First-principles data

formula & symmetry & functional & remark & energy relative to the P-6m2 order with 12% unlike pairs [meV/atom] \\
\hline
CrMoP$_2$ & P-3m1 & vdW-DF-cx & doubtful: it includes the strain energy of another functional's geometry & -1.530 \\